1. Be2Si2BiSb3 (C2): HISS theoretical energy gap 1.04 eV
2. Mg2EuAs2 (P-3m1): DFT-HSE06 (remark: doubtful) theoretical energy gap 1.12 eV